compound & symmetry & system & method & remark & m$_e$* [m_0] \\
\hline
trigonal Bi$_2$CaMg$_2$ & P$\bar{3}$m1 & biaxial ε$_∥$ = -0.5%, (0001) plane & DFT (r2SCAN) & doubtful & 0.30 \\
orthorhombic HgO$_2$Sr & Pnma & - & DFT (r2SCAN) & - & 0.38 \\
cubic CdIn$_4$O$_8$Zn & F$\bar{4}$3m & under uniaxial strain of +1.5% in the [001] direction & DFT-PBEsol & - & 0.15 \\
tetragonal InKSe$_2$ & I$\bar{4}$2d & biaxial ε$_∥$ = -1%, (001) plane & PBEsol+D3(BJ) & - & 0.28 \\
Al2NbSbO8 & Cm & - & DFT-PBEsol & - & 0.60 \\
orthorhombic BiF$_3$ & - & - & DFT-PBE & doubtful & 2.29 \\
orthorhombic BaHf$_2$O$_6$Pb & Pmm2 & under uniaxial strain of +2.4% in the [001] direction & DFT-PBE & - & 0.99 \\
monoclinic CrF$_2$ & P2$_1$/c & under uniaxial strain of +0.75% in the [100] direction & DFT-PBEsol & - & 2.49 \\
triclinic Al$_2$N$_4$NbO$_2$Ta & P1 & biaxial ε$_∥$ = +1%, (001) plane & DFT-PBE & - & 2.72 \\
orthorhombic GeO$_8$Si$_3$ & Fmm2 & under an applied pressure of 3 GPa & DFT-PBEsol & - & 0.63 \\
In2SeS & P-3m1 & - & PBE+D3(BJ) & - & 0.10 \\
monoclinic As$_4$Cu$_6$K$_3$Na$_3$ & Cm & biaxial ε$_∥$ = -1.5%, (001) plane & PBE+D3 & doubtful & 0.29 \\